Calculated properties

MgO in Fm-3m, vacancy–Ti complex (v_Mg–Ti_Mg), ground-state configuration in each charge state
functional: hybrid DFT (HSE06)
remark: the supercell may bias an open shell's anisotropy; not checked against measurements
lowest principal value of the elastic dipole (positive if it expands the crystal) (charge -2, Fermi level at the valence band top): 7.0 eV
middle principal value of the elastic dipole (positive if it expands the crystal) (charge -2, Fermi level at the valence band top): 8.0 eV
highest principal value of the elastic dipole (positive if it expands the crystal) (charge -2, Fermi level at the valence band top): 10.0 eV

bare Ir(111), band of the rock of CH3 bonded to C (mixed with the twist of CH2 bonded to C and Ir; the 3rd highest in wavenumber of 3 such; one mode per cell) at the reacting site after the step ZnEt* → Zn* + Et* (earlier: ZnEt2 dissociates at its bond to Et), 1.0 nm² cell
functional: rev-vdW-DF2
remark: such values missed their lab check in r2SCAN+rVV10; the product may have lower forms
harmonic wavenumber: 888 cm-1

α-cristobalite SiO2(101) with a single-silanol density of 4.9 nm⁻², band of the bend of OH bonded to Si (mixed with the Si-O stretch of OH bonded to Si; motion of the slab's own bonds; 4 modes per cell) at the reacting site after the step O-SiMe3* + SiCl4 → O-SiCl3* + SiMe3Cl (earlier: SiMe3(NMe2) binds at O-H and loses NMe2 as HNMe2), lateral cell size 1.6 nm²
functional: DFT (PBEsol)
remark: not checked against measurements; the product may have lower forms; rough, from few k-points
infrared intensity (per cell, summed over both in-plane directions): 590 km/mol

AlH(N(CH3)3) adsorbed on Al/Cu-terminated θ-CuAl2(101)
functional: rev-vdW-DF2
net Bader charge on the adsorbate: 0.33 e
work function change on adsorption (one adsorbate per 1.41 nm²): -1.25 eV
highest harmonic wavenumber of the adsorbate: 3041 cm-1

amorphous indium gallium zinc oxide with an atomic ratio of In:Ga:Zn = 2:1:1, O atom (bonded to 2 In and 1 Ga; 3.63 Å from the defect) at an O vacancy with one H 3.7 Å away (charge -1; as H on metal; the missing O was bonded to 1 In, 1 Ga and 1 Zn; the metals nearest to the vacant site are In at 2.2 Å, In at 2.6 Å, Ga at 3.3 Å, Zn at 3.6 Å and Ga at 3.8 Å)
functional: DFT (r2SCAN)
remark: not checked against measurements; a learned potential made the glass; it may ionize in a larger cell; metals trap two of the electrons, and in HSE06 such forms are almost never as stable as charge +1; includes a lasting rearrangement of the glass; without the cell's charged background, about 0.2 eV higher per unit of positive charge; with the core hole its sign may differ
initial-state O 1s binding-energy shift (relative to its element's mean in the defect-free film): -0.12 eV
initial-state O 1s binding-energy shift (relative to the same atom without the defect): 0.03 eV

zinc-blende ZnTe, substitutional Sc impurity at the Zn site, net spin moment: 0 μB for charge +1, 1 μB for charge 0
functional: HISS
remark: such values missed their lab check
relaxation energy (charge +1, from the geometry of charge 0): 0.22 eV
Huang Rhys factor (charge +1, from the geometry of charge 0): 12
effective phonon energy (charge +1, along the +1/0 configuration coordinate): 16 meV
relaxation energy (charge 0, from the geometry of charge +1): 0.22 eV
Huang Rhys factor (charge 0, from the geometry of charge +1): 12
effective phonon energy (charge 0, along the +1/0 configuration coordinate): 16 meV

aqueous conversion of [Zr(H3SiO4)2(OH)3(H2O)]⁻ (distorted octahedral, singlet, ligand bound by 2 O, protonated at O ×6) to [Zr(H3SiO4)2(OH)3(H2O)]⁻ (octahedral, singlet, ligand bound by 2 O, protonated at O ×6), ligand, in any protonation state: silicate
functional: LC-ωPBE-D3(BJ)/SMD//B3LYP-D4 with no outer waters
remark: not checked against measurements
standard Gibbs energy change at 25 °C: -8.8 kJ/mol

bare monoclinic-phase ZrO2 (001) substrate, surface Zr atom (bonded to 4 O, and to 2 O of the adsorbate; 0.8 Å below the adsorbate-free surface's top heavy atom) beside reacted acetylacetone (enol) (split into C5H7O2 (on Zr) and H (on O)), areal coverage of 0.93 per square nanometer
functional: r2SCAN on r2SCAN+rVV10 geometries
remark: the surface is metastable, as it has a lower form; other products may be lower
Bader charge of Zr (ground state): 2.61 e
Bader charge of Zr (with the core hole, counting its charge): 2.66 e